interstitial H near the SiO₂ interfaces with the +c and −c polar faces of 4H-SiC (interface model 3), interface 1 of SiO₂ on Si-face 4H-SiC (0001), 4.9 Å into the 4H-SiC, coordinated by 1 C and 1 Si in charge state +1 and by 3 Si in charge state -1
functional: HSE06
remark: one site in one model; shallow levels aren't counted
favoured charge state with the Fermi energy at the 4H-SiC VBM: 1 e
equilibrium charge state at E_F = E_C in 4H-SiC: -1 e

interstitial carbon near the 4H-SiC(0001)/Al₂O₃ interface, 2.8 Å into the amorphous Al2O3 from interface 1, the Si face, (0001), of 4H-SiC against Al2O3, bonded to 1 Al + 2 O at charge +2, bonded to 2 Al + 1 H + 1 O at charge -2
functional: HISS
remark: one site in one model; shallow levels aren't counted; its rebonding leaves an atom further out short of a bond; the defect moves or rebonds away from this site; its depth differs with its charge
favoured charge state with the Fermi energy at the 4H-SiC VBM: 2 e
equilibrium charge state at E_F = E_C in 4H-SiC: -2 e